DFT results

formula; system; method; remark; result
Pt in place of one Si atom in the top plane of the Co/Si-terminated CoSi(100) surface; -; BEEF-vdW on rescaled rev-vdW-DF2 geometries; "the same calculation in rev-vdW-DF2 missed its lab check on pure metals; the clean slab may be magnetic"; E_f(Pt_Si) with respect to solid Pt and Si 1.26 eV
Sn_Ti in γ-TiAl(110) (Al termination, site depth 4.2 Å); hkl relative to the axes of the 4-atom unit cell; RPBE on rescaled rev-vdW-DF2 geometries; the same calculation in rev-vdW-DF2 missed its lab check on pure metals; energy change on replacing one titanium atom with tin (source: solid α-tin, sink: solid titanium) 0.94 eV
substitutional Ru at a lattice site 2.2 Å below the stepped Ir(211) surface; -; r²SCAN+rVV10 on rescaled rev-vdW-DF2 geometries; the same calculation in rev-vdW-DF2 missed its lab check on pure metals; "E_f(Ru_Ir) with respect to solid Ru and Ir -0.23 eV; E_seg (vs. equivalent site 4.6 Å deep, negative when this site is preferred) -0.05 eV"
one silver atom incorporated on the silicon sublattice of NiSi at 2.5 Å below the Ni/Si-terminated (111) face; indexed with b < a < c; RPBE on rescaled rev-vdW-DF2 geometries; the same calculation in rev-vdW-DF2 missed its lab check on pure metals; "E_f(Ag_Si) with respect to solid Ag and Si 1.80 eV; E_seg (vs. equivalent site 4.9 Å deep, negative when this site is preferred) -0.02 eV"
Rh-for-Nb substitution in amorphous NbN; averaged over sites; RPBE on r²SCAN geometries; "not checked against measurements; a learned potential made the glass"; formation energy of the substitutional atom, bulk Rh and Nb references 1.91 eV
substitutional Sb on the Rh site 0.8 Å below the Si-terminated (011) surface of MnP-type RhSi; off-site relaxation of Sb, indices for a cell with b < a < c; r²SCAN+rVV10 on rescaled rev-vdW-DF2 geometries; the same calculation in rev-vdW-DF2 missed its lab check on pure metals; reaction energy of Sb-for-Rh substitution by SbH3 gas, with 3/2 H2(g) and solid Rh as by-products 0.26 eV
one Cu atom filling a single W vacancy 3.1 Å beneath the Si-terminated (112) facet of tetragonal-phase WSi2; -; RPBE on rescaled rev-vdW-DF2 geometries; the same calculation in rev-vdW-DF2 missed its lab check on pure metals; "E_f(Cu_W) with respect to solid Cu and W 1.85 eV; E_seg (vs. equivalent site 5.1 Å deep, negative when this site is preferred) -0.46 eV"
single H_Al defect in the first atomic layer of NiAl(110) (Al/Ni termination); H sits at the side of the vacancy, whose formation is included; rev-vdW-DF2; this method missed its lab check on pure metals; "substitution energy (H taken from gaseous ½ H2, Al returned to solid Al) 1.89 eV; E_seg (vs. equivalent site 4.2 Å deep, negative when this site is preferred) -0.68 eV"